2H beta-GaSe / LDA (remark: doubtful) / CBM effective mass: 0.10 m0; vs measured: electron mass 1.6 m_e (hexagonal, along c)
Ga3ScAl2N6 in P31m, -0.5% biaxial strain in the (0001) plane / PBEsol / CBM effective mass: 0.24 m0
monoclinic As4P3Cl3 in Pc, biaxially strained by +0.75% in the (001) plane / PBE+D3(BJ) / CBM effective mass: 0.52 m0
orthorhombic ZnSnN2 in Pna21 / SCAN / CBM effective mass: 0.05 m0
monoclinic silver copper chromium oxide (AgCuCr2O4) in C2/m / PBEsol (remark: doubtful) / CBM effective mass: 0.65 m0
rhombohedral LiSbO2 in R-3m / PBE / CBM effective mass: 0.38 m0
Ga3AlO6 in Cm, -1.6% biaxial strain in the (001) plane / PBEsol / CBM effective mass: 0.28 m0
Sr2PbMoO6 in Fm-3m / PBE (remark: doubtful: the gap is so narrow that the bands may be inverted) / CBM effective mass: 1.46 m0